aqueous-phase [Zn(C6H5N3)2(H2O)4]2+, octahedral, singlet, ligand bound by 2 ring N, protonated at ring N ×2; ligand, in any protonation state: benzotriazole by B3LYP-D4/C-PCM with no outer waters => bond distance between the zinc centre and the N donor in the ligand ring 2.120 angstrom, Zn–OH₂ distance 2.164 angstrom